At the ωB97M-V//r2SCAN+rVV10 level, EtOH adsorbed on Si(111), with one Cl on each top Si atom (molecularly adsorbed at 0.87 per nm²) (remark: not checked against measurements) shows an adsorption energy, defined as E(adsorbate/surface) − E(surface) − E(free adsorbate) of -0.25 eV. According to HSE06 (partly with r2SCAN force constants) + T-matrix and Boltzmann transport, a Be-on-Al substitution in 2H-AlN (q = -1, n_def = 1 × 10²⁰ cm⁻³, no scattering by free carriers) (remark: the same calculation in r2SCAN missed its lab check on dopants that give free carriers; the defect's scattering is probably a little low) has a κ_lat perpendicular to c at 300 K of 267 W/m-K and a lattice thermal conductivity along the c axis at 300 K of 244 W/m-K. According to r2SCAN with HSE06 band edges, a P-on-As substitution in zincblende AsGa [No. 216] has an only stable charge state q of 0.00 e. At the a collision-limit estimate on ωB97M(2)//PBE0-D3(BJ) level, the gas-phase reaction AlEtCl2 → AlEtCl + Cl (remark: not checked against measurements) shows a log10 of the upper-bound first-order rate constant (s⁻¹) in the high-pressure limit at 200 °C of -37.4, a log10 of the upper-bound first-order rate constant (s⁻¹) in the high-pressure limit at 300 °C of -27.8 and a log10 of the upper-bound first-order rate constant (s⁻¹) in the high-pressure limit at 400 °C of -21.1. At the transition-state theory on optB88-vdW//r2SCAN+rVV10 level, the reaction MoO2Cl2 → MoO2Cl* + Cl* at a full inhibitor layer of 3-hexyne (bound by hexyne → C6H9* + ½ H2; 3.3 per nm²) on clean molybdenum (110) surface (lateral cell area 1.54 nm², under 10 Pa of gas) (remark: not checked against measurements; from a constrained structure, not a true saddle; the top may be a constrained point on the way into the layer; with estimated vibrations) shows a base-10 logarithm of the reverse rate coefficient in s⁻¹ at 400 °C of -3.3 and a log10 of the reactive sticking probability at 400 °C of -5.2. According to transition-state theory on optB88-vdW//r2SCAN+rVV10 (no better than guessing on published processes), the initial uptake of RuO4 after the inhibitor trimethoxy(propyl)silane (100 Pa; a full layer wherever it stays) on bare TiN(100) compared with a-Si3N4 terminated by 4.3 NH2 and 4.3 NH groups per nm² (precursor pressure at the surface 10 Pa) (remark: r2SCAN+rVV10 missed its lab check on sticking probabilities; first steps on ideal surfaces, not a film's selectivity; one patch of a glass that a learned potential made; the slab has a lower form; this approach missed its lab check on selectivity) has a log10 of the uptake rate on TiN(100) over that on Si3N4 at 150 °C of 7.9 and a log10 of the uptake rate on TiN(100) over that on Si3N4 at 250 °C of 7.3. At the ωB97M-V//ωB97X-D3(BJ) level, the gas-phase encounter complex of HfI4 and Si(OSiH3)3 leading to HfI3 and SiI(OSiH3)3 (doublet; second reactant: a molecular model of an E′ centre, which is a threefold Si with an unpaired electron; surface modeled: silica) (remark: not checked against measurements; strong spin-orbit coupling is left out) shows an enthalpy change from the free reactants at 298 K of -72.7 kJ/mol. According to a collision-limit estimate on CCSD(T)//PBE0-D3(BJ), the gas-phase reaction CdH → Cd + H (remark: not checked against measurements) has a log10 of the upper-bound first-order rate constant (s⁻¹) in the high-pressure limit at 200 °C of 6.9, a log10 of the upper-bound first-order rate constant (s⁻¹) in the high-pressure limit at 300 °C of 8.2 and a log10 of the upper-bound first-order rate constant (s⁻¹) in the high-pressure limit at 400 °C of 9.1. According to transition-state theory on optB88-vdW//r2SCAN+rVV10, the reaction O-H* + RuO4 → O-RuO3(OH)* on amorphous HfO2 surface with an OH density of 6.7 nm⁻² (lateral cell area 1.19 nm², under 10 Pa of gas) (remark: r2SCAN+rVV10 missed its lab check on sticking probabilities; a structure isn't fully relaxed; one patch of a glass that a learned potential made; the product can fall back, so it assumes a further step that takes 1 s) has a base-10 logarithm of the per-site net rate in s⁻¹ at 150 °C, assuming no competing reactions of -15.4, a base-10 logarithm of the per-site net rate in s⁻¹ at 250 °C, assuming no competing reactions of -15.1, a base-10 logarithm of the per-site net rate in s⁻¹ at 350 °C, assuming no competing reactions of -14.9 and a base-10 logarithm of the per-site net rate in s⁻¹ at 450 °C, assuming no competing reactions of -14.7. At the r2SCAN+rVV10 level, a B-on-P substitution in zincblende InP [No. 216] shows a Bader charge on B for defect charge state q = -1 of -0.77 e and a Bader charge on B for defect charge state q = -2 of -0.80 e. According to r2SCAN+rVV10, a shorted metal-ferroelectric-metal structure of Pca2_1 Hf0.5Zr0.5O2(001) with W(110) as top and bottom electrodes (8 cation planes thick, ordered alloy, bcc W strained to fit the film, abrupt single-domain model, polarization counted from cubic fluorite, with 1/2 O removed and 1/2 F added for each outermost cation at its top interface, polarized away from the top interface) (remark: the same calculation in HSE06 missed its lab check) has an electron Schottky barrier height with polarization pointing away from the interface of 1.40 eV, a Schottky barrier for electrons ΦBn (P toward the contact) of 1.89 eV, a depth of the valence-band maximum below the electrode Fermi level (P away from the interface) of 3.22 eV and a φBp at the interface where P points from the film into the electrode of 2.72 eV. According to r2SCAN+rVV10, a slab of hexagonal wurtzite GaN(0001) in contact on both sides with the B-terminated surface of short-circuited ZrB2(0001) electrodes (ferroelectric: 8 cation layers, single domain, electrodes: AlB2-type ZrB2 strained to the ferroelectric, interfaces: abrupt) (remark: not checked against measurements; a band edge is near the Fermi level in r2SCAN+rVV10, so carriers may spill into the film) has an out-of-plane polarization ratio P_mid-film/P_bulk of 102 %. According to ωB97M-V//PBE0-D3(BJ), the gas-phase reaction Cu(nacnac)(NCMe) → Cu(nacnac) + MeCN (NCMe: acetonitrile, nacnac: N,N'-dimethyl-2,4-pentanediiminato) (remark: this method missed its lab check) has a bond dissociation enthalpy at 298 K of 72.2 kJ/mol, a ΔGr at 298 K and 1 bar of 34 kJ/mol, a ΔGr at 500 K and 1 bar of 6 kJ/mol and a ΔGr at 700 K and 1 bar of -23 kJ/mol. According to r2SCAN + dilute-defect thermodynamics with r2SCAN vibrations, a Si monovacancy in cubic RuSi [No. 221] (remark: this method missed its lab check on diffusion in compounds) has a log10 of the equilibrium defect concentration per lattice site at 400 °C in the stoichiometric crystal of -2.8, a log10 ceq (per lattice site) at 400 °C, Ru-rich by 0.2 at.% of -2.3 and a log10 ceq (per lattice site) at 400 °C, Si-rich by 0.2 at.% of -3.2. At the rev-vdW-DF2 with HSE06 band edges level, the Na interstitial in triclinic ordered Hf0.5Zr0.5O2 [No. 2] (ordered structure, atoms exchanged with the bulk elements) (remark: a lower state may be missing; not checked against measurements) shows a defect formation energy with EF halfway between the VBM and CBM of 1.05 eV and an energetically most favorable charge state, Fermi level halfway between VBM and CBM of 1 e. At the TASK on r2SCAN geometries level, β-Ga2O3:Cl (C2/m) with [Cl] = 1.6×10²¹ cm⁻³ (2.78% of the O sites) (uncharged dopants in a regular array, each next to 3 gallium atoms (1 in tetrahedral positions), r2SCAN lattice as before doping, mirror-only site symmetry, SOC ignored) (remark: not checked against measurements) shows a n/ND of 1.